DFT results

HSE06 predicts that orthorhombic PtNiCo4Fe2B4 (space group Amm2) (remark: doubtful: the cell and its end members may not have kept one structure) has an energy of mixing from FeCo2NiB2 and FeCo2PtB2 in the Fmm2 structure of -17.64 meV/atom.